Computed values

crystal  symmetry  system  method  remark  result
Ga2SrSi2O8 feldspar  -  P on the Si site, 8f site at (0.08, 0.14, 0.51), most favorable growth conditions for the defect  r²SCAN with HSE06 band edges  -  formation energy at the VBM for charge state +1 -3.19 eV
monoclinic InNaI4  No. 14  (001) surface plane, I termination above I and Na, from the bulk band edges  r²SCAN+rVV10  -  E_vac − E_VBM 6.49 eV
wurtzite ZnO  -  Li on the Zn site neighboring N on the O site  DFT (r2SCAN)  -  metastable (0/1+) defect level above the top of the valence band -0.19 eV; metastable acceptor ionization energy (1-/0) 0.29 eV
HfxCr1−xSe2 (x = 0.762)  No. 164  random solid solution  r²SCAN+rVV10  -  energy of mixing 22.3 meV atom⁻¹; symmetric Margules parameter W 0.369 eV per shared site; net spin magnetization 0.21 μB/atom; mass density 7.07 g/cm^3; excess volume relative to Vegard's law 0.1 %
stannite Cu2CdSiTe4  I-42m  neutral Cu vacancy, Cu-rich  r²SCAN+rVV10  -  unrelaxed E_form 0.33 eV
monoclinic HfTeSe4  No. 12  -  hybrid DFT (HSE06)  -  calculated Eg (1L) 1.50 eV
rhombohedral PdZnSr3O6  No. 167  Pd vacancy  r²SCAN with HSE06 band edges  further charges may be stable  (0/1+) defect level above the top of the valence band 1.13 eV; donor ionization energy (0/1+) 2.70 eV; (2-/0) defect level above the top of the valence band 1.42 eV; (2-/0) defect level below the bottom of the conduction band 2.40 eV; (4-/2-) defect level above the top of the valence band 1.73 eV; (4-/2-) defect level below the bottom of the conduction band 2.10 eV
tetragonal AlAuV  No. 129  (100) surface plane, half a layer of AlAuV termination above AlAuV  DFT (r2SCAN)  -  local moment on the vanadium atoms nearest the surface 2.15 Bohr magnetons
CaF2  Fm-3m  Na on Ca's site  PBE0  -  (0/1+) defect level above the top of the valence band 1.07 eV; acceptor ionization energy (1-/0) 1.60 eV
tetragonal Au2Sr4BaO8  No. 139  vanadium on the Sr site, in the growth limit that most favours this defect  r²SCAN with HSE06 band edges  -  energy of defect formation with the Fermi level at the gap centre 5.26 eV
AgScP2S6  P-31c  P vacancy  hybrid DFT (HSE06)  -  (1-/1+) defect level above the top of the valence band 1.56 eV; (1-/1+) defect level below the bottom of the conduction band 1.40 eV
orthorhombic Sn3Pd  No. 64  (001) surface plane, 2 Sn (out of 3 Sn) termination above 3 Sn, 2 Pd, 3 Sn, 3 Sn and 2 Pd  DFT (r2SCAN)  -  work function φ 4.20 eV